Calculated properties

We ran r²SCAN+U on orthorhombic LaMoO3 (Pnma) (temperature: 300) and found that its relative weight of four-phonon processes in the scattering of heat-conducting phonons at 300 K (r2SCAN+U Boltzmann transport) is 8.0 % and its mean free path at which the normalized cumulative κph reaches 0.5 at 300 K in r²SCAN+U BTE calculations is 46.0 nm.